1. Si: the Si(001) surface with 2 B, 1 P and 2 H added, and 2 Si removed, structure c72a90: PBEsol energy from the start -2.25 eV